{"compound": "C32H34N2O2S2", "space_group": "P-1", "method": "HSE06+D3(BJ)", "remark": "doubtful: the cell isn't fully relaxed", "calculated lowest direct bandgap [eV]": 1.621, "harmonic average of the effective mass of holes over crystal directions [m₀]": 6.564}
{"compound": "tetragonal Mn5Te4", "space_group": "I4/m, #87", "system": "spin-polarized, FM", "method": "r²SCAN", "a-axis length [Å]": 10.49, "lattice parameter c [Å]": 4.081, "volumetric mass density [g/cm^3]": 5.807, "nearest-neighbor distance averaged over all atoms [Å]": 2.876}